crystal, space group, functional, result
tetragonal V₄Mo₃Mn, P4/mmm, r2SCAN, number of electrons in occupied 3d states per V atom 3.9; V 3d-band center vs. EF (occupied states) -1.67 eV; number of electrons in occupied 4d states per Mo atom 5.4; Mo 4d-band center vs. EF (occupied states) -2.19 eV; number of electrons in occupied 3d states per Mn atom 5.8; Mn 3d-band center vs. EF (occupied states) -2.34 eV
C14H19ClO, P21/m, r2SCAN+rVV10, number of electrons in occupied 3p states per Cl atom 5.2; occupied Cl 3p band centre relative to the VBM -2.29 eV
trigonal ThPaNi₂As₂, P3̄m1, r2SCAN, number of electrons in occupied 6d states per Th atom 2.9; Th 6d-band center vs. EF (occupied states) -2.75 eV; number of electrons in occupied 5f states per Th atom 0.5; Th 5f-band center vs. EF (occupied states) -2.13 eV; number of electrons in occupied 6d states per Pa atom 3.4; Pa 6d-band center vs. EF (occupied states) -2.93 eV
RbK2HgF6, P21/c, r2SCAN, number of electrons in occupied 2p states per F atom 5.7; occupied F 2p band centre relative to the VBM -2.09 eV
orthorhombic SrCo₂SbN, Cmcm, r2SCAN, number of electrons in occupied 3d states per Co atom 7.7; Co 3d-band center vs. EF (occupied states) -2.44 eV; number of electrons in occupied 5s states per Sb atom 1.7; Sb 5s-band center vs. EF (occupied states) -10.26 eV; number of electrons in occupied 5p states per Sb atom 4.1; Sb 5p-band center vs. EF (occupied states) -3.63 eV
orthorhombic Cs₄Ru₂OCl₁₀, Pbca, r2SCAN+rVV10, number of electrons in occupied 3p states per Cl atom 5.5; occupied Cl 3p band centre relative to the VBM -2.22 eV
orthorhombic FrLa₂AgS₄, Cmcm, r2SCAN+rVV10, number of electrons in occupied 4d states per Ag atom 9.8; occupied Ag 4d band centre relative to the VBM -3.44 eV; number of electrons in occupied 5d states per La atom 1.7; number of electrons in occupied 4f states per La atom 0.2; occupied La 4f band centre relative to the VBM -1.34 eV; number of electrons in occupied 3p states per S atom 4.9
PbZrO3, Amm2, r2SCAN, number of electrons in occupied 6s states per Pb atom 1.8; occupied Pb 6s band centre relative to the VBM -5.68 eV; number of electrons in occupied 6p states per Pb atom 0.9; occupied Pb 6p band centre relative to the VBM -2.87 eV; number of electrons in occupied 4d states per Zr atom 1.8; occupied Zr 4d band centre relative to the VBM -3.24 eV
orthorhombic TiNb₆Mo₅, Cmmm, r2SCAN, number of electrons in occupied 3d states per Ti atom 2.8; Ti 3d-band center vs. EF (occupied states) -1.30 eV; number of electrons in occupied 4d states per Nb atom 4.2; Nb 4d-band center vs. EF (occupied states) -1.98 eV; number of electrons in occupied 4d states per Mo atom 5.3; Mo 4d-band center vs. EF (occupied states) -1.94 eV
monoclinic PbAcAgS₃, P2₁/m, r2SCAN+rVV10, number of electrons in occupied 4d states per Ag atom 9.8; occupied Ag 4d band centre relative to the VBM -3.47 eV; number of electrons in occupied 6s states per Pb atom 1.9; occupied Pb 6s band centre relative to the VBM -6.60 eV; number of electrons in occupied 6p states per Pb atom 1.5; number of electrons in occupied 6d states per Ac atom 1.8
cubic BaFe₄As₁₂, Im3̄, r2SCAN, number of electrons in occupied 5p states per Ba atom 5.9; Ba 5p-band center vs. EF (occupied states) -13.28 eV; number of electrons in occupied 3d states per Fe atom 7.0; Fe 3d-band center vs. EF (occupied states) -1.79 eV; number of electrons in occupied 4s states per As atom 1.7; As 4s-band center vs. EF (occupied states) -11.14 eV
tetragonal LaMg₈Al₄, I4/mmm, r2SCAN, number of electrons in occupied 5d states per La atom 2.9; La 5d-band center vs. EF (occupied states) -1.70 eV; number of electrons in occupied 4f states per La atom 0.1; La 4f-band center vs. EF (occupied states) -0.98 eV; number of electrons in occupied 3p states per Al atom 3.1; Al 3p-band center vs. EF (occupied states) -2.93 eV
La7GeN5, Cmcm, r2SCAN, number of electrons in occupied 4p states per Ge atom 2.9; Ge 4p-band center vs. EF (occupied states) -1.55 eV; number of electrons in occupied 2p states per N atom 4.0; N 2p-band center vs. EF (occupied states) -2.67 eV
MgGa2, Cmmm, r2SCAN, number of electrons in occupied 4s states per Ga atom 1.3; Ga 4s-band center vs. EF (occupied states) -5.77 eV; number of electrons in occupied 4p states per Ga atom 2.3; Ga 4p-band center vs. EF (occupied states) -3.70 eV
orthorhombic LaAuGa₂, Cmcm, r2SCAN, number of electrons in occupied 4s states per Ga atom 1.1; Ga 4s-band center vs. EF (occupied states) -6.61 eV; number of electrons in occupied 4p states per Ga atom 2.1; Ga 4p-band center vs. EF (occupied states) -3.05 eV
tetragonal ordered Hf₀.₅Zr₀.₅PdAgIn, P4̄m2, r2SCAN, number of electrons in occupied 5d states per Hf atom 3.0; Hf 5d-band center vs. EF (occupied states) -2.55 eV; number of electrons in occupied 4d states per Zr atom 3.0; Zr 4d-band center vs. EF (occupied states) -2.24 eV; number of electrons in occupied 4d states per Pd atom 9.3; Pd 4d-band center vs. EF (occupied states) -3.41 eV